Calculated properties

1. Cu2O(100) with 5.6 bridging OH per 100 Å² (model for the native oxide on copper), reaction O-H* + MoO2Br2 → O-MoOBr2(OH)*, 1.43 nm² surface unit cell: HSE06-D3(BJ)//r2SCAN+rVV10 (remark: r2SCAN+rVV10 missed its lab check on barriers) E_TS relative to the separated reactants -0.05 eV
2. methylated amorphous SiO2 with 2.8 Si-CH3/nm² and 1.4 OH/nm² (model of SiOCH), reaction O-H* + Si2Cl6 → O-Si(SiCl3)Cl2* + HCl at a full inhibitor layer of (dimethylamino)trimethylsilane (bound by SiMe3(NMe2) + H* → SiC3H9* + C2H7N; 0.7 per nm²), 1.45 nm² surface unit cell: optB88-vdW//r2SCAN+rVV10 (remark: not checked against measurements; one patch of a glass that a learned potential made; the slab may have a lower form) E_TS relative to the separated reactants 0.70 eV, activation energy E_a referenced to the adsorbed state 1.42 eV, change in transition-state energy due to the inhibitor (inhibited − uninhibited, most favorable site on each) 0.55 eV, final-state energy with products adsorbed, relative to reactants at infinite separation -0.58 eV, net reaction energy with reactants and products at infinite separation -0.20 eV
3. bare Cu(110), reaction Hf(NMe2)4 → C8H23HfN4* + H* (by C-H scission; Hf(NMe2)4 = tetrakis(dimethylamido)hafnium) at a full inhibitor layer of butanethiol (bound by BuSH → C4H9S* + ½ H2; 5.6 per nm²), less one molecule per cell,, 1.08 nm² cell: r2SCAN+rVV10 (remark: not checked against measurements; the inhibitors move aside, over an unknown barrier) E_TS relative to the separated reactants 1.16 eV, activation energy E_a referenced to the adsorbed state 1.96 eV
4. amorphous Si3N4 with surface densities of 4.3 NH2 and 4.3 NH per nm², reaction [C11H19O2]* + Ru(tmm)(CO)3 → [C11H19O2]Ru(tmm)(CO)2* + CO (Ru(tmm)(CO)3 = tricarbonyl(trimethylenemethane)ruthenium) at a full inhibitor layer of 2,2,6,6-tetramethyl-3,5-heptanedione (enol) (bound by Hthd + NH2* → C11H19O2* + NH3; 1.7 per nm²), less one molecule per cell,, 1.16 nm² surface unit cell: rev-vdW-DF2//r2SCAN+rVV10 (remark: not checked against measurements; an unconfirmed saddle; its edge-sharing tetrahedra may be unusually reactive; one patch of a glass that a learned potential made; the reference layer relaxed to a lower form; the slab has a lower form) E_TS relative to the separated reactants 1.58 eV, activation energy E_a referenced to the adsorbed state 2.20 eV
5. bare ruthenium(0001), reaction SiH3(NiPr2) → SiH2(NiPr2)* + H* (SiH3(NiPr2) = (diisopropylamino)silane) at a full inhibitor layer of butanethiol (bound by BuSH → C4H9S* + ½ H2; 5.7 per nm²), 1.57 nm² surface unit cell: r2SCAN+rVV10 (remark: not checked against measurements; from a constrained structure, not a true saddle) E_TS relative to the separated reactants 4.46 eV, activation energy E_a referenced to the adsorbed state 4.87 eV
6. bare tungsten(110), reaction Si(nPr)(OMe)3 → C6H15O3Si* + H* (by C-H scission; Si(nPr)(OMe)3 = trimethoxy(propyl)silane), 1.13 nm² surface unit cell: rev-vdW-DF2//r2SCAN+rVV10 (remark: r2SCAN+rVV10 missed its lab check on barriers) E_TS relative to the separated reactants -1.54 eV
7. amorphous HfO2 surface with an OH density of 6.7 nm⁻², reaction O-H* + Hf(NMe2)4 → O-Hf(NMe2)3* + HNMe2 (Hf(NMe2)4 = tetrakis(dimethylamido)hafnium) at a full inhibitor layer of chlorotrimethylsilane (bound by SiMe3Cl + H* → SiC3H9* + HCl; 2.5 per nm²), 1.19 nm² surface unit cell: optB88-vdW//r2SCAN+rVV10 (remark: not checked against measurements; a surface atom is drawn up, over an unknown barrier; from a constrained structure, not a true saddle; one patch of a glass that a learned potential made; the true top may be higher) E_TS relative to the separated reactants 0.27 eV, activation energy E_a referenced to the adsorbed state 1.46 eV, change in transition-state energy due to the inhibitor (inhibited − uninhibited, most favorable site on each) 2.29 eV
8. amorphous Ta2O5 surface with an OH density of 4.7 nm⁻², reaction [C4H9S]* + HfCl4 → Cl* + [C4H9S]HfCl3 at a full inhibitor layer of butanethiol (bound by BuSH + OH* → C4H9S* + H2O; 3.1 per nm²), 1.27 nm² surface unit cell: r2SCAN+rVV10 (remark: not checked against measurements; a lower path may exist; from a constrained structure, not a true saddle; one patch of a glass that a learned potential made; the products lie above the transition state; the slab has a lower form; the top may be a constrained point on the way into the layer) E_TS relative to the separated reactants -0.36 eV
9. amorphous Al2O3 surface with an OH density of 7.2 nm⁻², reaction SiCl4 → SiCl3* + Cl*, 1.11 nm² surface unit cell: optB88-vdW//r2SCAN+rVV10 (remark: r2SCAN+rVV10 missed its lab check on barriers; a higher saddle may lie on the way; one patch of a glass that a learned potential made; other bonds change too; the slab has a lower form) E_TS relative to the separated reactants -0.64 eV
10. bare TiN(100), reaction MoOCl4 → MoOCl3* + Cl* at a full inhibitor layer of butanethiol (bound by BuSH → C4H9S* + ½ H2; 5.6 per nm²), 1.78 nm² cell: r2SCAN+rVV10 (remark: not checked against measurements; from a constrained structure, not a true saddle; its electronic state is in doubt; the inhibitors move aside, over an unknown barrier; the reference layer relaxed to a lower form) E_TS relative to the separated reactants 1.17 eV, change in transition-state energy due to the inhibitor (inhibited − uninhibited, most favorable site on each) 6.62 eV
11. bare C54-phase TiSi2(001), reaction Hf(NMe2)4 → C8H23HfN4* + H* (by C-H scission; Hf(NMe2)4 = tetrakis(dimethylamido)hafnium) at a full inhibitor layer of pyridine (bound by pyridine → C5H4N* + H*; 3.8 per nm²), less one molecule per cell,, 1.57 nm² surface unit cell: optB88-vdW//r2SCAN+rVV10 (remark: not checked against measurements; from a constrained structure, not a true saddle; its electronic state is in doubt; the slab has a lower form) E_TS relative to the separated reactants 0.66 eV, activation energy E_a referenced to the adsorbed state 1.83 eV, change in transition-state energy due to the inhibitor (inhibited − uninhibited, most favorable site on each) 2.97 eV
12. amorphous TiO2 with 4.1 OH per nm², reaction O-H* + Ru(EtCp)2 → O-Ru(EtCp)* + EtCpH (Ru(EtCp)2 = bis(ethylcyclopentadienyl)ruthenium) at a full inhibitor layer of acetylacetone (enol) (bound by Hacac + OH* → C5H7O2* + H2O; 2.0 per nm²), 1.46 nm² cell: optB88-vdW//r2SCAN+rVV10 (remark: not checked against measurements; from a constrained structure, not a true saddle; one patch of a glass that a learned potential made) E_TS relative to the separated reactants 1.41 eV, activation energy E_a referenced to the adsorbed state 2.84 eV, change in transition-state energy due to the inhibitor (inhibited − uninhibited, most favorable site on each) 1.38 eV
13. otherwise H-covered Si(110), reaction C2H2(g) → C2H2* (addition to dangling bonds; one C atom bonds to each site) at two top atoms that surface each other across a trough (bare Si and bare Si), 1.25 nm² cell: rev-vdW-DF2//r2SCAN+rVV10 (remark: r2SCAN+rVV10 missed its lab check on barriers) E_TS relative to separated reactants -0.11 eV, backward reaction barrier 2.86 eV
14. a-C:H with 36 at.% H (modeled as C96H54), reaction C=C + HF → C(F)-CH of one molecule with one C=C bond, at one 1.32 Å bond picked as typical, with the attacked C bonded to 3 C, and the double bond's other C to 3 C at angles of 116° and 126° to the bond: PBE0-D3(BJ) on r2SCAN+rVV10 geometries (remark: barely checked against measurements; the glass is a bond-switching model; probably about 0.2 eV too low, to judge by coupled cluster on molecules) energy of the transition state with respect to the separated reactants (free molecule and glass) 2.01 eV, energy barrier relative to the most stable pre-reaction complex at the bond 2.47 eV